PBEsol, from the optical spectrum gives BaCdSbP [P4/nmm] (wavelength: 633, thickness: 10) a conduction-electron plasma energy of 4.18 eV.

r2SCAN+rVV10 gives SrGa$_{2}$SiS$_{6}$ [P1] a ρ of 3.36 g/cm^3, an energy above the convex hull of competing phases of 28 meV per atom and a cohesive energy (E$_{coh}$) of 4.30 eV/atom.